DFT results

At the AM05 level, L12 TiPd$_{3}$ (remark: doubtful: the average over energy may be far from the value at the Fermi level itself, and can even change the other way) shows a density of states within about 0.2 eV of the Fermi level of 0.579 states/eV per atom and a mean Fermi velocity of 2.039 10⁵ m/s. At the LDA level, TiAu$_{2}$Al (space group Fm$\bar{3}$m) (remark: doubtful: the average over energy may be far from the value at the Fermi level itself, and can even change the other way) shows a density of states within about 0.2 eV of the Fermi level of 0.577 states/eV per atom. At the LDA level, VO$_{2}$ (space group Fm$\bar{3}$m) shows a density of states within about 0.2 eV of the Fermi level of 0.686 states/eV per atom, a mean Fermi velocity of 1.442 10⁵ m/s, a spin polarisation near the Fermi level of 99.99 % and a largest spin moment on one atom of 0.999 μB. According to LDA (VWN), ordered TaGe$_{0.5}$Si$_{1.5}$ (space group P4mm) has a density of states within about 0.2 eV of the Fermi level of 0.278 states/eV per atom. At the PBEsol level, Zr$_{4}$CN (space group I$\bar{4}$m2) shows a density of states within about 0.2 eV of the Fermi level of 0.561 states/eV per atom, a shear modulus (Hill average) of 94.62 GPa, a Young's modulus (Hill average) of 236.8 GPa, an elastic constant C11 of 332.9 GPa, an elastic constant C12 of 92.64 GPa and an elastic constant C13 of 85.58 GPa. According to HSE06, ordered RuAl$_{0.5}$Ga$_{0.5}$ (space group P4/mmm) has a density of states within about 0.2 eV of the Fermi level of 0.701 states/eV per atom, a mean Fermi velocity of 5.147 10⁵ m/s, a shear modulus (Hill average) of 114.2 GPa, a Young's modulus (Hill average) of 293.8 GPa, an elastic constant C11 of 392.1 GPa and an elastic constant C12 of 127.2 GPa. At the HSE12 level, Hf$_{2}$AlO (space group P6$_{3}$/mmc) shows a density of states within about 0.2 eV of the Fermi level of 0.333 states/eV per atom. According to HSE06, Cu3Pt (space group Pmm2) has a density of states within about 0.2 eV of the Fermi level of 0.233 states/eV per atom and a mean Fermi velocity of 8.459 10⁵ m/s. At the r2SCAN-L level, beta-AuSe (space group C2/m) shows a density of states within about 0.2 eV of the Fermi level of 0.058 states/eV per atom. According to WC, HfNb4 (space group C2/m) has a density of states within about 0.2 eV of the Fermi level of 1.471 states/eV per atom. According to PBEsol, Ba3MgAg2 (space group P4/mmm) (on the lattice of Ca3MgAg2) has a density of states within about 0.2 eV of the Fermi level of 0.946 states/eV per atom, a Drude plasma energy (mean over directions) of 4.514 eV, a Drude plasma energy (in the basal plane) of 4.509 eV, a Drude plasma energy (along c) of 4.523 eV, a resistivity times mean free path, ρλ (mean over directions) of 11.78 10⁻¹⁶ Ω m² and a resistivity times mean free path, ρλ (in the basal plane) of 11.63 10⁻¹⁶ Ω m². According to OFR2, Ru$_{3}$Ir (space group Pmm2) has a density of states within about 0.2 eV of the Fermi level of 0.813 states/eV per atom and a mean Fermi velocity of 5.792 10⁵ m/s. At the optPBE-vdW level, Ta2WTi2C5 (space group P3m1) (on the lattice of Ta2WMo2C5) shows a density of states within about 0.2 eV of the Fermi level of 0.613 states/eV per atom. According to OFR2, TaRuCoZn (space group F-43m) has a density of states within about 0.2 eV of the Fermi level of 0.149 states/eV per atom. According to LDA, Mo$_{2}$Pd$_{5}$Ir (space group Amm2) has a density of states within about 0.2 eV of the Fermi level of 0.777 states/eV per atom. According to HSE06, Lu$_{2}$HfN$_{3}$ (space group P$\bar{3}$m1) has a density of states within about 0.2 eV of the Fermi level of 0.143 states/eV per atom, a shear modulus (Hill average) of 170.3 GPa, a Young's modulus (Hill average) of 405.1 GPa, an elastic constant C11 of 441.4 GPa, an elastic constant C12 of 104.7 GPa and an elastic constant C13 of 107.3 GPa. According to HSE06, ZrMo$_{2}$SiC$_{4}$ (space group P3m1) (+1% (10$\bar{1}$0) biaxial strain, out-of-plane dimension fixed) has a density of states within about 0.2 eV of the Fermi level of 0.247 states/eV per atom, an energy relative to the unstrained cell of 3.556 meV/atom and a mean in-plane stress, positive in tension of 4.305 GPa. At the PBEsol level, MoNiAl2 (space group P4mm) shows a density of states within about 0.2 eV of the Fermi level of 0.513 states/eV per atom, a mean Fermi velocity of 4.230 10⁵ m/s, a Drude plasma energy (mean over directions) of 4.558 eV, a Drude plasma energy (in the basal plane) of 4.896 eV, a Drude plasma energy (along c) of 3.792 eV and a resistivity times mean free path, ρλ (mean over directions) of 11.87 10⁻¹⁶ Ω m². According to LDA, Ga$_{2}$AlN$_{2}$P (space group P3m1) (under biaxial strain of -1% in the (11$\bar{2}$0) plane) has a density of states within about 0.2 eV of the Fermi level of 0.079 states/eV per atom. At the r²SCAN level, ZrSbSe (space group Immm) shows a density of states within about 0.2 eV of the Fermi level of 0.201 states/eV per atom. At the r²SCAN level, HfV$_{3}$C$_{4}$ (space group Pm$\bar{3}$m) shows a density of states within about 0.2 eV of the Fermi level of 0.533 states/eV per atom, a shear modulus (Hill average) of 203.9 GPa, a Young's modulus (Hill average) of 494.7 GPa, an elastic constant C11 of 593.9 GPa, an elastic constant C12 of 134.3 GPa and an elastic constant C44 of 188.2 GPa. According to LDA, BaTcN$_{3}$ (space group Cmcm) (remark: doubtful: the average over energy may be far from the value at the Fermi level itself, and can even change the other way) has a density of states within about 0.2 eV of the Fermi level of 0.362 states/eV per atom. According to revTPSS, Ti2Rh (space group I4/mmm) (-1% uniaxial strain along [001]) has a density of states within about 0.2 eV of the Fermi level of 0.467 states/eV per atom, a mean Fermi velocity of 4.087 10⁵ m/s, an energy relative to the unstrained cell of 1.280 meV/atom and a uniaxial stress, positive in tension of -1.889 GPa. According to PBEsol, GaPTe$_{2}$ (space group R$\bar{3}$m) has a density of states within about 0.2 eV of the Fermi level of 0.238 states/eV per atom, a mean Fermi velocity of 5.633 10⁵ m/s, a shear modulus (Hill average) of 34.07 GPa, a Young's modulus (Hill average) of 83.95 GPa, an elastic constant C11 of 98.39 GPa and an elastic constant C12 of 18.38 GPa.